Calculated properties

Task: estimate the r2SCAN+rVV10 result for bis(cyclopentadienyl)dimethylhafnium adsorbed on AlN(0001), with NH2 on three in four of the top Al atoms and NH3 on the rest (1.00 nm² cell) (remark: not checked against measurements; the polar slab has an unscreened field).
Answer: molecular adsorption energy (negative if bound) -0.68 eV

Task: estimate the r2SCAN+rVV10 result for the etch step *TiF2 + HCl(g) → *TiF2-Cl + H (on 1 F) (HCl splitting its H-Cl bond) on fluorinated anatase TiO2(101), with 5.2 terminal F and 5.2 bridging F per nm² (simulation cell of 1.16 nm²).
Answer: zero-point correction to the activation barrier (from the adsorbed state) -0.03 eV, zero-point correction to the transition-state energy (relative to the separated reactants) 0.01 eV and zero-point correction to the adsorption energy before reaction 0.03 eV

Task: estimate the LC-ωPBE-D3(BJ)/SMD//B3LYP-D4 result for the aqueous oxidation of the Si-Si bond of Si(OSiH3)(SiH3)2-SiH3 (a cluster model of silicon under its native oxide) by H2O2 (3 extra explicit H2O, [etchant] = 1 M, multistep oxidation pathway) (remark: this method missed its lab check; the change with temperature is unreliable).
Answer: log10 of the Eyring rate per bond in s⁻¹ (80 °C, 1 mol/L of etchant) -7.8

Q: What does r2SCAN+rVV10 give for the ligand transfer F* + TiCl4 → Cl* + TiFCl3, which hands Cl to a top Zr atom (originally bonded to 5 F and 3 O) on fluorinated monoclinic ZrO2(-111) surface at a F coverage of 18.0 nm⁻² (surface area of 1.33 nm² per cell) (remark: the starting site has a lower form; the surface is metastable, as it has a lower form)?
A: The zero-point correction to the activation barrier (from the adsorbed state) is -0.02 eV, the zero-point correction to the transition-state energy (relative to the separated reactants) is 0.02 eV and the zero-point correction to the adsorption energy before reaction is 0.04 eV.

Task: estimate the HSE06 result for the tetragonal polymorph of HfO2 (P42/nmc) with germanium replacing 25% of the host cations (fully relaxed Hf24Ge8O64 supercell, one special quasi-random structure) (remark: not checked against measurements; the tetragonal cell is distorted, and is tetragonal only on average).
Answer: calculated band gap (counting any defect levels) 5.48 eV

Task: estimate the HSE06 on r2SCAN geometries result for an O atom (bonded to 3 Ga at 1.84 to 1.98 Å) (the 2nd highest in coupling of 4 such) in amorphous In-Ga mixed oxide with a molar In-to-Ga ratio of 1:5 (defect-free, melt-quenched sample 1) (remark: such values missed their lab check; a learned potential made the glass).
Answer: quadrupole coupling C_Q of ¹⁷O 6.33 MHz

Task: estimate the HSE06 on r2SCAN geometries result for a Ga atom (bonded to 4 O; 3.24 Å from the defect) at an O vacancy (charge +2; the missing O was bonded to 2 Ga and 1 Zn; nearest metals Zn at 2.2 Å, Ga at 2.3 Å, Ga at 2.3 Å, Ga at 3.0 Å and Ga at 3.2 Å) in amorphous phase of In-Ga-Zn-O with 1:2:1 cation stoichiometry (remark: such values missed their lab check; a learned potential made the glass).
Answer: quadrupole coupling C_Q of ⁷¹Ga 9.3 MHz

Q: What does transition-state theory on ωB97M-V//r2SCAN+rVV10 with a CCSD(T) cluster correction give for the reaction O-H* + AlMe2(OiPr) → O-AlMe(OiPr)* + CH4 (first ligand exchange) on non-crystalline SiO2 with 4.1 surface OH per nm² (A = 1.45 nm² per surface cell) (remark: r2SCAN+rVV10 missed its lab check on barriers; one patch of a glass that a learned potential made; the reference surface relaxed to a lower form)?
A: The log10 of the rate constant of crossing the barrier in s⁻¹ (from the adsorbed state, 100 °C) is 1.8, the log10 of the rate constant of crossing the barrier in s⁻¹ (from the adsorbed state, 200 °C) is 4.0, the log10 of the rate constant of crossing the barrier in s⁻¹ (from the adsorbed state, 300 °C) is 5.5 and the log10 of the rate constant of crossing the barrier in s⁻¹ (from the adsorbed state, 400 °C) is 6.5.

Task: estimate the r2SCAN-D4//ωB97X-D3(BJ) result for the gas-phase dissociation YMe2 → YMe + CH3 (remark: not checked against measurements).
Answer: bond dissociation energy at 0 K 2.63 eV

Q: What does ωB97M(2)//PBE0-D3(BJ) give for the gas-phase reaction Pt(CH2CHCH2)2 → Pt(CH2CHCH2) + CH2CHCH2 (remark: not checked against measurements)?
A: The reaction enthalpy at 298 K is 420.6 kJ/mol.

Q: What does B2GP-PLYP-D3(BJ)//ωB97X-D3(BJ) give for the gas-phase dissociative ionization e⁻ + MoCp(CO) → MoCp⁺ + CO + 2 e⁻ (remark: not checked against measurements; a ground state's spin is unsure; spin-contaminated)?
A: The thermochemical threshold energy at 0 K is 8.15 eV.

Task: estimate the HSE06 on r2SCAN geometries result for an O atom (bonded to 1 In and 2 Ga; to 1 In and 3 Ga without the defect; 3.57 Å from the defect) at interstitial H (charge -1; as H on metal; nearest metals In at 1.9 Å, In at 2.3 Å, Ga at 3.2 Å, In at 3.2 Å and In at 3.3 Å) in low-density a-InGaZnO4 model with ρ = 5.53 g·cm⁻³ (remark: such values missed their lab check; a learned potential made the glass; usually not the lowest form at this charge; the sign means little, as η is near 1).
Answer: quadrupole coupling C_Q of ¹⁷O 4.08 MHz

Task: estimate the PBE0-D3(BJ)//ωB97X-D3(BJ) result for the gas-phase dissociation Hf(NH2)2(NMe2)2 → Hf(NH2)2(NMe2) + NMe2 (remark: not checked against measurements).
Answer: bond dissociation energy at 0 K 3.88 eV

Q: What does rev-vdW-DF2 give for MoO2F2 adsorbed on Mo(110)?
A: The shortest bond from adsorbate Mo to surface Mo is 2.56 Å, the shortest bond from adsorbate O to surface Mo is 2.10 Å, the Mo-F bond length within the adsorbate is 1.89 Å and the Mo-O bond length within the adsorbate is 2.12 Å.

Q: What does HSE06-D3(BJ)//r2SCAN+rVV10 give for the reaction Mo(C6H6)2 → Mo(C6H6)* + C6H6 at a full inhibitor layer of acetylacetone (enol) (bound by Hacac + OH* → C5H7O2* + H2O; 3.6 per nm²), less one molecule per cell, on non-crystalline Al2O3 with 7.2 surface OH groups per square nanometer (A = 1.11 nm² per cell) (remark: not checked against measurements; a lower path may exist; a structure isn't fully relaxed; from a constrained structure, not a true saddle; one patch of a glass that a learned potential made; the constraint may raise the top; the slab has a lower form; the true top may be higher)?
A: The transition-state energy (relative to the separated reactants) is 2.09 eV and the shift of the transition-state energy by the inhibitor (inhibited less uninhibited surface, each at its best site) is 1.27 eV.

Task: estimate the r2SCAN+rVV10//rev-vdW-DF2 result for the reaction Ni(CH2CHCH2)(Cp)* → Ni(cyclo[CCHCHCHCH])(CH2CHCH2)* + H* on Al/Ni-terminated NiAl(110) (remark: the same calculation in rev-vdW-DF2 missed its lab check).
Answer: activation barrier from the adsorbed reactant 0.69 eV and energy of the transition state relative to the gas-phase reactant 0.02 eV

Q: What does r2SCAN on HSE06 geometries give for the complex formed by a silicon vacancy and an interstitial hydrogen atom (V_Si–H_i) in diamond cubic Si [Fd-3m] (Q = 0, S = 1/2, point group ~Cs)?
A: The net spin on all the H atoms is 0.05 electrons and the net spin on all the Si atoms is 0.95 electrons.

Q: What does rev-vdW-DF2 give for Rh(EtCp)(chd) adsorbed on Rh(211) (chd: 1,3-cyclohexadiene) (remark: this method missed its lab check)?
A: The adsorption energy (negative if bound) is -3.63 eV and the formation energy (against Rh(s), CH4(g) and H2(g)) is 10.09 eV.

Task: estimate the HSE06 ΔSCF on r2SCAN+rVV10 geometries result for a C atom (in C6H15HfN2; bonded to 2 H, N and C) of the adsorbed product of the step O-Hf(NEtMe)3* → O-Hf(NEtMe)(NMeCHMe)* + HNEtMe (earlier: Hf(NEtMe)4 binds at O-H and loses NEtMe as HNEtMe) on HfO2(-111) (monoclinic, hydroxylated, 2.3 terminal OH nm⁻² + 2.3 bridging OH nm⁻²) (adsorbate coverage of 0.76 per nm²) (remark: its lab check passed, but had no case like this; the product may have lower forms).
Answer: core-level C 1s binding energy (from the vacuum level of the adsorbate-free surface, calibrated to one measured line) 290.80 eV

Q: What does CCSD(T)//ωB97X-D3(BJ) give for the dissociative attachment of a free electron to GeF2Cl (gas phase, products GeF2⁻ and Cl) (remark: not checked against measurements)?
A: The thermochemical threshold energy at 0 K is 0.86 eV.

Task: estimate the HSE06 on r2SCAN geometries result for an O atom (bonded to 1 In, 1 Ga and 1 Zn; 2.97 Å from the defect) at interstitial H (charge -1; as H on metal; nearest metals Zn at 1.6 Å, In at 1.9 Å, In at 3.0 Å, Zn at 3.3 Å and Zn at 3.3 Å) in amorphous phase of In-Ga-Zn-O with 2:2:1 cation stoichiometry (remark: such values missed their lab check; a learned potential made the glass; usually not the lowest form at this charge; includes a lasting rearrangement of the glass).
Answer: quadrupole coupling C_Q of ¹⁷O 4.05 MHz

Q: What does optB88-vdW//rev-vdW-DF2 give for transfer of the CH3NC(CH3)NCH2 ligand from adsorbed Co(CH3NC(CH3)NCH2) to the Co(0001) surface, giving Co* and CH3NC(CH3)NCH2* (remark: this method puts whole depositions too far uphill)?
A: The reaction energy (each species adsorbed separately) is 0.23 eV.

Task: estimate the LAK result for IrBi2 [P2_1/c] (at the r2SCAN equilibrium geometry, lattice constants ordered b < a < c) (remark: without dispersion, so weakly bound layers or chains may lie too far apart; its Fermi surface is small, so slight doping could change this greatly).
Answer: mean Fermi velocity 4.03 ×10⁵ m/s

Task: estimate the ωB97X-D3(BJ) result for TaBr5 + SiH3N(CH3)2 → Ta(N(CH3)2)Br4 + SiH3Br (ligand exchange, gas phase).
Answer: activation entropy at 298 K and 1 bar (from separated reactants, singlet path) -208.4 J/(mol K) and zero-point contribution to the activation enthalpy (from separated reactants, singlet path) 9.2 kJ/mol